Computed values

MoSSe/antimonene heterobilayer | r2SCAN+rVV10 | Eb: 13.9 meV Å⁻² | vdW gap width: 3.70 Å | interface dipole barrier: 0.00212 eV
cubic Rb3AuO (110)/tetragonal CuGaS2 (110) heterojunction | r2SCAN+rVV10 with HSE06 band edges | valence band offset of the film with respect to the substrate: 1.46 eV | conduction band offset of the film with respect to the substrate: 0.248 eV
hexagonal Ti3AlC2 (0001)/tetragonal AgTcO4 (101) | r2SCAN+rVV10 | shortest interatomic distance across the interface: 1.94 Å | potential step due to the interface dipole: -0.0128 eV
rhombohedral Bi2Se3 (0001)/trigonal HfSe2 (0001) | r2SCAN+rVV10 | work of separation W_sep: 0.231 J m⁻² | shortest interatomic distance across the interface: 3.51 Å | potential step due to the interface dipole: 0.00625 eV
tetragonal CaMoO4 (112)/rhombohedral Sb2Te3 (0001) heterojunction, coincidence cell 2 | r2SCAN+rVV10 with HSE06 band edges | valence band offset of the film with respect to the substrate: -3.58 eV | conduction band offset of the film with respect to the substrate: 1.03 eV
Pcca BiGaO3(001) on Pm-3m LaAlO3(100) | r2SCAN+rVV10 with HSE06 band edges | valence band offset of the film with respect to the substrate: 0.748 eV | conduction band offset of the film with respect to the substrate: -1.18 eV
I4/mmm Ca4Sb2O(001) on I-42d AgGaTe2(101) | r2SCAN+rVV10 with HSE06 band edges | valence band offset of the film with respect to the substrate: 0.505 eV | conduction band offset of the film with respect to the substrate: 0.810 eV
W (111) (Im-3m)/rhombohedral Te4O9 (0001) | r2SCAN+rVV10 | shortest interatomic distance across the interface: 1.74 Å | potential step due to the interface dipole: -0.873 eV
Rh(001) on ZnTiO3(10−14) (ilmenite structure) | r2SCAN+rVV10 (remark: this method failed a lab check: a work of adhesion's change between two substrates) | work of separation W_sep: 1.56 J m⁻² | adhesion energy Wad (capped at twice the metal's surface energy): 1.56 J m⁻² | Young contact angle θY: 119 deg
MoSe2/PtSeS heterobilayer | HSE06 with r2SCAN's spin-orbit shift | theoretical bandgap of the bottom layer: 2.11 eV | theoretical bandgap of the top layer: 1.79 eV
P42/mnm IrO2(100) on Im-3m W(110) | r2SCAN+rVV10 | work of separation W_sep: 5.02 J m⁻² | shortest interatomic distance across the interface: 2.03 Å | contact potential across the interface: 1.16 eV
Fm-3m SrS(100) on Pa-3 RuSe2(100) | r2SCAN+rVV10 | work of separation W_sep: 0.699 J m⁻² | shortest interatomic distance across the interface: 3.05 Å | potential step due to the interface dipole: -1.12 eV